DFT results

Formula  Symmetry  Case  Method  Remark  Activation energy for Sc-vacancy-mediated diffusion at equilibrium under Sc-rich conditions, referenced to the most stable site [eV]  Q (V_Al mechanism, equilibrium, Sc-rich, from the most stable site) [eV]  Q (V_Sc mechanism, equilibrium, Al-rich, from the most stable site) [eV]  Activation energy for Al-vacancy-mediated diffusion at equilibrium under Al-rich conditions, referenced to the most stable site [eV]
ScAl  Pm-3m  dissolved Ag, rich limits set by the pure elements or spontaneous vacancies, ignoring other compounds  PBEsol on r2SCAN geometries  the same calculation in r2SCAN missed its lab check; this route is in doubt  4.21  3.14  1.91  4.56